Cu(100)/KMgF<sub>3</sub>(100) junction by r²SCAN+rVV10 (remark: this method failed a lab check: work of separation) -> ideal work of separation 0.508 J/m²
TeO<sub>2</sub>(101) (paratellurite type)/Au(111) interface by r²SCAN+rVV10 (remark: this method failed a lab check: a work of adhesion's change between two substrates) -> ideal work of separation 0.540 J/m², interfacial work of adhesion (bounded above by 2γ of the metal) 0.540 J/m², contact angle (CA) 124 deg
BiOBr(001)/LaSF(001) junction, coincidence cell 3 by r²SCAN+rVV10 -> ideal work of separation 0.217 J/m², shortest nearest-neighbor distance across the interface 3.47 Å, interface dipole barrier -0.186 eV
BeO(11-20)/RbNdSe<sub>2</sub>(10-14) junction by r²SCAN+rVV10 -> ideal work of separation 0.415 J/m², shortest nearest-neighbor distance across the interface 2.49 Å, interface dipole barrier 0.473 eV
BaZrO<sub>3</sub>(100)/Si(110) junction, coincidence cell 2 by r²SCAN+rVV10 -> ideal work of separation 1.07 J/m², shortest nearest-neighbor distance across the interface 1.66 Å, interface dipole barrier -1.41 eV
AlSb(110)/ZnGa<sub>2</sub>O<sub>4</sub>(110) junction by r²SCAN+rVV10 -> ideal work of separation 1.54 J/m², shortest nearest-neighbor distance across the interface 1.80 Å, interface dipole barrier -0.0585 eV
Fm-3m KCl(100) on R-3m Tl2O(0001) by r²SCAN+rVV10 -> ideal work of separation 0.230 J/m², shortest nearest-neighbor distance across the interface 3.74 Å, interface dipole barrier -0.421 eV
Cu(100)/Cu<sub>3</sub>Au(100) junction, coincidence cell 3 by r²SCAN+rVV10 -> ideal work of separation 4.20 J/m², shortest nearest-neighbor distance across the interface 2.49 Å, work function of the film minus that of the substrate -0.0765 eV
P6/mmm YB2(10-11) on P63/mmc Zr2InN(0001) by r²SCAN+rVV10 -> ideal work of separation 3.28 J/m², shortest nearest-neighbor distance across the interface 2.43 Å, work function of the film minus that of the substrate -1.27 eV
Im-3m Cs(100) on P42/mnm V8N(100) by r²SCAN+rVV10 -> ideal work of separation 1.13 J/m², shortest nearest-neighbor distance across the interface 3.40 Å, work function of the film minus that of the substrate -2.82 eV
Pm-3m HoTl(110) on Fm-3m SrO(100), fit 2 by r²SCAN+rVV10 (remark: this method failed a lab check: work of separation) -> ideal work of separation 1.15 J/m²
TiO<sub>2</sub>(100) (P4<sub>2</sub>/mnm)/AuBr(001) junction by r²SCAN+rVV10 -> ideal work of separation 0.182 J/m², shortest nearest-neighbor distance across the interface 3.14 Å, interface dipole barrier 0.103 eV
Ga-ended Ti<sub>2</sub>GaC(0001) (211 MAX type)/V(110) interface by r²SCAN+rVV10 -> ideal work of separation 4.11 J/m², interfacial work of adhesion (bounded above by 2γ of the metal) 4.11 J/m², contact angle (CA) 66.0 deg, separation between the metal and substrate slabs 2.14 Å
BeO(10-10)/LiRhO<sub>2</sub>(0001) junction by r²SCAN+rVV10 -> ideal work of separation 0.845 J/m², shortest nearest-neighbor distance across the interface 1.89 Å, interface dipole barrier 0.527 eV
R-3m RbNdS2(10-14) on Pm-3m SrTiO3(100) by r²SCAN+rVV10 -> ideal work of separation 0.802 J/m², shortest nearest-neighbor distance across the interface 2.43 Å, interface dipole barrier -0.424 eV
monoclinic Al<sub>2</sub>O<sub>3</sub>(100)/B<sub>6</sub>O(10-11) junction by r²SCAN+rVV10 -> ideal work of separation 1.12 J/m², shortest nearest-neighbor distance across the interface 1.57 Å, interface dipole barrier -2.03 eV